| formula | symmetry | system | method | remark | result |
|---|---|---|---|---|---|
| Sc₃Co₂Pd | P4/mmm | - | r2SCAN+rVV10 | - | atomic volume 16.1 A^3/atom |
| SrAu₃Zn₂ | P6/mmm | aluminum at the zinc position, 1 of 12 replaced | WC | doubtful: it includes the strain energy of another functional's geometry | ΔE_sub -0.43 eV |